Q: What does r2SCAN+rVV10 give for Cs4Pr6OsI13 [C2/m]?
A: The elastic constant (C46) is 0.9 GPa.

Q: What does r2SCAN give for HfCoBC [#129]?
A: The states at the Fermi level is 0.23 per eV per atom.

Task: estimate the HSE06 result for Ag2ZnBr2Cl2 [#31].
Answer: calculated band gap 3.6 eV

Q: What does r2SCAN give for Y3Rh4Zn [#166]?
A: The reflectance (450 nm) is 40 %, the reflectance (550 nm) is 46 %, the reflectance (633 nm) is 55 % and the reflectance (650 nm) is 56 %.

Task: estimate the r2SCAN+rVV10 result for C9H10O2 [P21].
Answer: energy above hull 134 meV/atom, cohesive energy 4.95 eV/atom and density 1.35 g/cm³

Q: What does r2SCAN give for Zr2CuSi2 [#12]?
A: The elastic constant (C46) is 1.0 GPa.

Q: What does r2SCAN+rVV10 give for Cs2InBr5 [I4mm]?
A: The mean electron mass is 0.51 m_e.

Q: What does r2SCAN+rVV10 give for C17H14ClNO2 [#2]?
A: The electrons per atom (filled shells, N 2p) is 3.1, the band centre from the valence band top (filled shells, N 2p) is -3.86 eV, the electrons per atom (filled shells, Cl 3p) is 5.1 and the band centre from the valence band top (filled shells, Cl 3p) is -3.40 eV.